DFT-r2SCAN predicts that Co substituting for V in V2AlF9 (P-3m1) (1 in 6) (remark: doubtful: the moment doesn't fit the electron count, so bands are partly filled on this k-mesh) has a net spin moment of the cell of 12.22 μB and a largest spin moment on one atom of 2.771 μB.
r2SCAN0 gives GeGa<sub>2</sub>O<sub>4</sub> (Ama2) a calculated widest gap near the Fermi level of 5.676 eV and a calculated gap between filled and empty levels of 5.676 eV.
DFT (LDA) predicts that Y<sub>5</sub>Sc<sub>3</sub>As<sub>4</sub>P<sub>4</sub> (C2/m) (remark: doubtful: it includes the strain energy of another functional's geometry) has a formation energy of -1.6 eV per atom.
DFT-HSE06 predicts that the (11-20) face of CoNi<sub>5</sub> (P-6m2) (4.9 Å film) has a calculated band gap of 0.0 eV.
DFT (LDA) gives a La<sub>Sc</sub> center (site 1 of 2) in Sc<sub>4</sub>InSnC<sub>2</sub> (P-6m2) (1 in 16) (remark: doubtful: it includes the strain energy of another functional's geometry) a substitution energy of 2.0 eV.
BEEF-vdW predicts that Nb10PtAu (P-1) (remark: doubtful: it includes the strain energy of another functional's geometry) has an energy of mixing from Nb5Pt and Nb5Au in the C2/m structure of 2.569 meV/atom.
PET-MAD-S 1.6+D3(BJ) (machine-learned potential) predicts that RaAg<sub>2</sub>SiSe<sub>4</sub> (I222) (remark: doubtful) has a volume of 27 Å³ per atom.
r2SCAN+rVV10 predicts that CrRh<sub>2</sub>Co (I4/mmm) has a density of states within about 0.4 eV of the Fermi level of 1.144 states/eV per atom, a spin polarisation near the Fermi level of -1.70 % and a largest spin moment on one atom of 2.646 μB.
r2SCAN+rVV10 gives the (010) face of SnTiO<sub>3</sub> (P2<sub>1</sub>/m) (5.6 Å film) an electron affinity of 2.9 eV.
r2SCAN+SOC predicts that a Hg<sub>Ag</sub> center in AgCu<sub>2</sub>SbSe<sub>4</sub> (I-42m) (1 in 4) has a density of states within about 0.4 eV of the Fermi level of 0.271 states/eV per atom.
DFT-PBEsol predicts that a neutral v<sub>N</sub> center (site 3 of 4) in Nb<sub>3</sub>VN<sub>4</sub> (P3m1) (32-atom cell, from the pure elements) has a formation energy of 3.0 eV.
vdW-DF3-opt2 gives a neutral V<sub>Au</sub> center in Ba<sub>2</sub>AuCu (Amm2) (24-atom cell) a density of states within about 0.4 eV of the Fermi level of 0.771 states/eV per atom.
HSEsol predicts that Sc4PdNi2Zn (R-3m) has a calculated band gap of 0.0 eV.
DFT-HSE06 gives a neutral Al vacancy in Sc2IrAl (Fm-3m) (32-atom cell) a density of states within about 0.4 eV of the Fermi level of 0.330 states/eV per atom.
r2SCAN+D3(BJ)-ATM predicts that a neutral Li<sub>i</sub> center in In<sub>6</sub>GaP<sub>4</sub>As<sub>3</sub> (Cm) (28-atom cell, from the pure elements) (remark: doubtful: it includes the strain energy of another functional's geometry) has a formation energy of 0.1 eV.
DFT-r2SCAN predicts that CdZn4S2Se3 (R3m) has a formation energy of -0.9 eV per atom.
DFT-HSE06 gives the (11-20) face of HfTi<sub>2</sub>SiC<sub>4</sub> (P3m1) (5.0 Å film) a calculated smallest direct gap of 1.214 eV.
DFT-r2SCAN gives the (010) face of YScGe<sub>2</sub> (Pmc2<sub>1</sub>) (5.6 Å film) a density of states within about 0.2 eV of the Fermi level of 0.906 states/eV per atom.
r2SCAN+D3(BJ) gives Sb2SnSe5 (P1) a lattice constant a of 6.544 Å, a lattice constant b of 6.847 Å and a lattice constant c of 7.012 Å.
DFT-PBEsol predicts that a Zn<sub>Ga</sub> center (site 3 of 4) in In<sub>3</sub>Ga<sub>4</sub>P<sub>5</sub>As<sub>2</sub> (R3m) (1 in 12) (remark: doubtful: it relaxed to a cell whose proportions differ from the given one's by over 8%) has a substitution energy of 0.5 eV.
r2SCAN+D3(BJ) gives BiSeBr (bismuth selenobromide) (P6<sub>3</sub>mc) a volume of 32 Å³ per atom.
DFT-PBEsol gives Ta2W (I4/mmm) a volume of 17 Å³ per atom.
DSH predicts that a neutral V<sub>Hg</sub> center in ordered Cd<sub>0.25</sub>Hg<sub>0.25</sub>Zn<sub>0.5</sub>S (P-42m) (32-atom cell) (remark: doubtful: a hybrid seldom loses a moment, so this one has probably kept a false state from its start) has a calculated widest gap near the Fermi level of 2.135 eV, a calculated gap between filled and empty levels of 0.000 eV, a net spin moment of the cell of 0.000 μB and a largest spin moment on one atom of 0.000 μB.
DFT-PBEsol predicts that a Co<sub>Ti</sub> center in geikielite (magnesium titanate) (1 in 8) has a net spin moment of the cell of 1 μB and a largest spin moment on one atom of 0.740 μB.